Computed values

[r2SCAN+rVV10//rev-vdW-DF2] CH2N(CH)CH2* on Pt(111) (remark: the same calculation in rev-vdW-DF2 missed its lab check): formation energy taking CH4(g), NH3(g) and H2(g) as reference states = 3.47 eV
[DFT-r2SCAN] H at an interstitial site of the Σ5 (310)[001] symmetrical tilt boundary in CsCl-structured IrAl, one solute atom per 0.85 nm² (remark: not checked against measurements): ΔW_sep per solute atom (Rice-Wang), solute at the most stable site of either fracture surface, negative for embrittlement = -0.93 eV, solute-induced change in work of separation, with the solute at its most stable site on either fracture surface = -0.18 J m-2, segregation energy at the free surface for the solute in its preferred site on either fracture surface, zero at an interstitial site in bulk IrAl (negative = segregates) = -2.55 eV
[r2SCAN+rVV10//rev-vdW-DF2] Mo(C6H6)2 adsorbed on the Si-terminated (112) surface of tetragonal MoSi2 (remark: the same calculation in rev-vdW-DF2 missed its lab check on binding energies): Gibbs free energy change on adsorption (harmonic) at 200 °C and 10 Pa = 0.20 eV, Gibbs free energy change on adsorption (harmonic) at 300 °C and 10 Pa = 0.46 eV, Gibbs free energy change on adsorption (harmonic) at 400 °C and 10 Pa = 0.72 eV
[transition-state theory on r2SCAN+rVV10] amorphous WO3 slab with a surface OH density of 4.1 per nm², modeling the native oxide on tungsten, reaction O-H* + HfCp2Cl2 → O-Hf(C5H5)2Cl* + HCl (HfCp2Cl2 = dichlorobis(cyclopentadienyl)hafnium), 1.46 nm² cell, gas at 10 Pa (remark: this method missed its lab check on sticking probabilities; a lower path may exist; a structure isn't fully relaxed; one patch of a glass that a learned potential made): log10(r_net / s⁻¹) per site at 150 °C, competing reactions neglected = 2.8, log10(r_net / s⁻¹) per site at 250 °C, competing reactions neglected = 1.8, log10(r_net / s⁻¹) per site at 350 °C, competing reactions neglected = 1.1, log10(r_net / s⁻¹) per site at 450 °C, competing reactions neglected = 0.7
[r2SCAN on HSE06 geometries] wurtzite AlN, substitutional As on the N site (AsN), charge +3, spin 1/2, about C1 symmetry, nucleus: Al with 4 N at 1.86 to 1.91 Å, 4.96 Å from the atom with the most spin (remark: the isotropic part lacks core polarization): isotropic component of the aluminum-27 hyperfine interaction = 9.68 MHz, ²⁷Al dipolar hyperfine coupling b (A∥ = a_iso + 2b) = 2.15 MHz
[ωB97M-V without VV10//ωB97X-D3(BJ)] gaseous InMe(Me-amd), name: (N,N'-dimethylacetamidinato)(methyl)indium: molecular dipole moment = 2.47 D
[DLPNO-CCSD(T)/CBS//B3LYP-D4 plus ωB97M-V/SMD solvation] Si–N bond-breaking reaction between HF2⁻ and a cluster mimicking silicon nitride (Si(OH)3-NHSiH3) under aqueous conditions, 3 further explicit waters, etchant at 1 mol/L, associative path (remark: this method missed its lab check; ωB97M-V's Si-N barriers are far below those from measured etch rates): largest free energy barrier at 25 °C measured from the reactants or any preceding minimum = 64.3 kJ/mol, log10 of the pseudo-first-order Eyring rate constant per bond in s⁻¹ at 25 °C and 1 mol/L etchant = 1.5
[HSE06 on r2SCAN+rVV10 geometries] polar orthorhombic (Pca21) HfO2 with Se on 6.25% of the anion sites, stress-free, Hf32O60Se4 cell, uniform polarization reversal through the tetragonal structure (remark: the tetragonal structure is no minimum here, so the path may pass by others): calculated band-gap energy (at the transition state) = 3.35 eV
[PBE0-D3(BJ) on r2SCAN+rVV10 geometries] vitreous SiO2, one HCl molecule, at one cell's lowest site, centred 3.11 Å from the nearest atom of the undisturbed glass, closest contact H to O 1.85 Å (remark: not checked against measurements; a learned potential made the glass): E(host + dissolved gas) − E(host) − E(free gas) = -0.39 eV
[HSE06 (relaxed in HSE06)] an interstitial N2 molecule in amorphous In-Ga-Zn oxide (In:Ga:Zn = 1:1:2), Fermi level at the conduction band minimum, against N2 gas (remark: a learned potential made the glass; not checked against measurements; without dispersion): site-to-site spread (1σ) in formation energy next to voids for charge state 0 = 0.48 eV
[LDA on r2SCAN+rVV10 geometries] 180° DW on (010) in o-HfO2 (Pca21), with the tetragonal pattern kept and the polar layers in register, strained across the polar axis by +3% along a and 0% along b (remark: not checked against measurements): wall energy = 394.9 mJ/m²
[r2SCAN-D4//ωB97X-D3(BJ)] the gas-phase dissociative ionization e⁻ + MgClBr → MgBr + Cl⁺ + 2 e⁻ (remark: not checked against measurements): reaction threshold energy from thermochemistry at 0 K = 17.69 eV
[PBE0-D3(BJ)] gas-phase reaction Al(CH3CH2CH2CH2)(CH3)2 → Al(C2H4)(CH3)2 + C2H5 (remark: not checked against measurements): ΔrH(298 K) = 300.1 kJ/mol, molar reaction entropy at 298 K, 1 bar = 195 J/(mol K)
[r2SCAN+rVV10] tetragonal P42/nmc HfO2 with Er substituting 12.5% of the cation sites and charge-compensating vacancies on 3.12% of the O sites, stress-free, one quasi-random Hf28Er4O62 cell (remark: the tetragonal cell is distorted, and is tetragonal only on average): average Bader charge of Er = 2.23 e, average Bader charge of Hf = 2.73 e, average Bader charge of O = -1.38 e
[r2SCAN+rVV10] amorphous silicon oxycarbide with 9% C and no H (modelled as Si42C10O64), one Cl2 molecule, at one cell's bottleneck, in a ring of 9 Si and 9 O atoms, centred 2.43 Å from the nearest atom of the undisturbed glass, closest contact Cl to O 2.63 Å, at the transition state (remark: the glass is a bond-switching model; for the intact gas, which may also react with the glass): net molecular charge (Bader) = 0.03 e, molecular bond length = 1.971 Å, max. glass-atom displacement = 0.31 Å, distortion energy of the glass matrix = 0.33 eV
[DFT-r2SCAN] hexagonal TaSi2 (P6_222), substitutional Ru on the Ta site (RuTa): partial charge on ruthenium from Bader analysis = -0.59 e, Ru site moment, m(Ru) = 0.0 Bohr magnetons, relaxation volume = -5.1 Å3, minimum Ru-Si distance = 2.56 Å, minimum Ru-Ta distance = 3.25 Å